Calculated properties

(11-20)-oriented CuPt-ordered In0.5Al0.5P surface in R3m, #160, d_slab = 8.0 Å | AM05 | electron affinity χ 3.92 eV
WS2, S_{W}⁰ center in a sheet, 36-atom supercell | DFT-PBEsol | electron affinity χ 4.84 eV
CdAs in Pbca, (010) surface, 11.7 Å film | DFT-PBEsol | electron affinity χ 4.20 eV
(11-20)-oriented AlBN2 surface in P3m1, #156, d_slab = 8.6 Å | DFT-PBE | electron affinity χ 2.44 eV
GeP, nanosheet | DFT-HSE06 | electron affinity χ 3.74 eV
ordered ZrSTe0.25Se0.75, nanosheet | DFT-HSE06 (remark: doubtful) | electron affinity χ 4.85 eV
(110)-oriented ordered Mg0.5Cd0.5Se surface in I-42d, #122, d_slab = 8.5 Å | PBE+D3(BJ) | electron affinity χ 3.82 eV
(11-20)-oriented MgGePAs surface in R3m, #160, d_slab = 8.0 Å | DFT-PBEsol | electron affinity χ 4.48 eV